| compound | symmetry | system | theory | remark | ΔE_sub [eV] |
|---|---|---|---|---|---|
| BiCuO2 | Immm | oxygen-site sulfur (S_O), 1 in every 16 substituted | DFT (PBEsol) | - | 2.15 |
| C5OZr6 | C2/m | carbon-site nitrogen (N_C) (site 1 of 3), 1 in every 20 substituted | r2SCAN+SOC | doubtful: it includes the strain energy of another functional's geometry | -1.84 |
| Cu2LaLuO2Se2 | P4mm | oxygen-site fluorine (F_O), 1 in every 8 substituted | r2SCAN meta-GGA | - | 1.02 |
| Ir5PZr | P4/mmm | zirconium-site niobium (Nb_Zr), 1 in every 4 substituted | r2SCAN+SOC | - | 0.36 |
| PtRh2Y | C2/m | platinum-site silver (Ag_Pt) (site 1 of 2), 1 in every 9 substituted | DFT (PBEsol) | - | 1.54 |
| BaCl2O6 | Fdd2 | oxygen-site fluorine (F_O) (site 2 of 3), 1 in every 24 substituted | DFT (PBEsol) | - | -1.03 |
| C15 Co2Ta | - | tantalum-site chromium (Cr_Ta), 1 in every 8 substituted | SevenNet-l3i5 (machine-learned potential) | - | 0.85 |
| BaCrS2 | P4/nmm | chromium-site iron (Fe_Cr), 1 in every 8 substituted | r2SCAN+rVV10 | - | 0.75 |